Calculations on rhombohedral Ti3Co4Ga in #166 with r²SCAN yield a magnetic moment per atom of 0.38 Bohr magnetons per atom.
With r²SCAN, we obtain for the (10-11) face of hexagonal Sc2AsS in #194 a specific surface energy of 1.07 J m⁻².
Calculations on orthorhombic Nb3Ir5 in #38 with r²SCAN (remark: 33% if the elements aren't told apart) yield a relative area of the most exposed facet family in the Wulff construction of 22.6 %.
With r2SCAN+rVV10, we obtain for orthorhombic Ca2BiVO6 in #36 a V/N of 14.4 A^3/atom.
With the study of a defect (r2SCAN, against HSE06's band edges), we obtain for a Sc dopant on a Ta site (ScTa) in weberite-type La3TaO7 a mid-gap defect formation energy in the most favourable chemical-potential limit of -0.72 eV.
Calculations on tetragonal Mo2MnB2 in #127 with r²SCAN yield a crystallographic density D_x of 8.36 g/cm³, a decomposition energy (negative if stable) of -64 meV atom⁻¹, an atomization energy per atom of 5.87 eV/atom and a DOS at E_F of 0.33 per eV per atom.
Calculations on tetragonal Al2SeO6 in #136 with HSEsol yield a V/N of 8.7 A^3/atom.
Calculations on fluorite-type PtAl2 in Fm-3m with r2SCAN+rVV10 yield a G-modulus of 45 GPa and a Young's modulus (Y) of 123 GPa.
With r²SCAN, we obtain for rock-salt GdO a V/N of 14.5 A^3/atom.
When UAl3 (Pm-3m) is measured, the density is 6.7 g/cm³ (AuCu3 type, X-ray density). Calculations on L12 UAl3 with r²SCAN yield a crystallographic density D_x of 6.72 g/cm³, a decomposition energy (negative if stable) of -36 meV atom⁻¹, an atomization energy per atom of 4.34 eV/atom and a DOS at E_F of 0.50 per eV per atom.
With r²SCAN, we obtain for the (001) face of monoclinic Nb5Se2S2 in #12 a work function Φ of 3.59 eV.
Calculations on the (110) face of monoclinic Cu3PSe3S in #8 with band alignment (HSE06, as a correction to r2SCAN+rVV10) yield a HSE06 driving force for photocatalytic H₂ evolution at pH 7 of 0.10 eV, a VBM offset below the O₂/H₂O redox level at pH 7 (HSE06) of -0.20 eV and a limiting overpotential available for splitting neutral water on the most stable crystal face at the HSE06 level of -0.20 eV.
Calculations on the (010) face of orthorhombic Tb3PSe2 in #71 with RPBE (remark: on (010), next to P and Tb) yield an activation barrier E_a for dissociating gaseous N2 on the surface, calculated with the RPBE functional of 2.87 eV and a final-state energy E_FS for N2 dissociation (adjacent fragments, RPBE) of -0.17 eV.
With r²SCAN, we obtain for cubic Cu6ZnO8 in #225 a ΔE_f of -0.80 eV/atom.
With r²SCAN, we obtain for a neutral C monovacancy (VC) in rhombohedral ScTaC2 in #166 (C-rich conditions) a defect formation enthalpy ΔH_f of 0.62 eV.
Calculations on a H interstitial defect (H_i) in monoclinic SrPt4As6 in #15 with the study of a defect (r2SCAN, against HSE06's band edges) yield a mid-gap defect formation energy in the most favourable chemical-potential limit of 1.34 eV.
Calculations on monoclinic Ag2CdGeTe2Se2 in #5 with r²SCAN yield a ΔE_f of -0.29 eV/atom.
Calculations on orthorhombic ZrNi2Zn3 in #44 with r²SCAN yield a crystallographic density D_x of 8.14 g/cm³, a decomposition energy (negative if stable) of 21 meV atom⁻¹, an atomization energy per atom of 3.55 eV/atom and a DOS at E_F of 0.24 per eV per atom.
With a hydrogen-like model (on r2SCAN+rVV10's band mass), we obtain for an In interstitial defect (In_i) in orthorhombic PbS in #63 (remark: a hydrogen-like estimate) an E_C − E_D (HSE06) of 0.00 eV.
Calculations on the (010) face of orthorhombic CNSOF5 in #62 with r2SCAN+rVV10 yield a specific surface energy of 0.10 J m⁻².
With HSE, we obtain for orthorhombic Nd3S2Br5 in #62 (remark: 4f levels left out) a computed lowest direct bandgap of 3.93 eV and a computed band gap in the presence of spin-orbit coupling of 3.84 eV.
Calculations on orthorhombic Ca2Rh3As3 in #71 with r²SCAN yield a ΔE_f of -0.91 eV/atom.
Calculations on rhombohedral Mg2SnSi(SO4)6 in #146 with r2SCANh yield a ΔE_f of -1.81 eV/atom.
With r²SCAN, we obtain for monoclinic Li2Mg3Ga8O16 in #6 (spin polarization neglected) a computed band-gap energy of 3.24 eV.
Calculations on the (120) face of orthorhombic Gd2WO6 in #19 with r²SCAN yield an electron affinity χ from a semilocal functional of 3.21 eV and a semilocal ionisation potential IP = E_vac − E_V of 7.02 eV.
With r²SCAN, we obtain for the (10-1) surface of MnIn8(PF6)7F6 in P1 (remark: perhaps lowered by a distortion) a specific surface energy of 0.15 J m⁻².
With r2SCAN+U, we obtain for tetragonal SrTi2Nb2O6 in #123 (remark: the crystal is unstable) an O2 release energy of 8.43 eV per molecule.
Calculations on the (211) face of barite-type KClO4 with r²SCAN yield a specific surface energy of 0.18 J m⁻².
Calculations on tetragonal Fe5Ni4 in #139 with r²SCAN yield a magnetic moment per atom of 1.89 Bohr magnetons per atom.
Calculations on orthorhombic Zr3AgN in #63 with r²SCAN yield a G-modulus of 65 GPa and a Young's modulus (Y) of 169 GPa.
Calculations on the (13-1) face of monoclinic Na4HgO3 in #15 with r²SCAN yield a specific surface energy of 0.33 J m⁻².
Calculations on triclinic PbMg8Hg3S12 in #1 with DD-RSH-CAM with spin-orbit coupling yield a computed band-gap energy of 2.71 eV.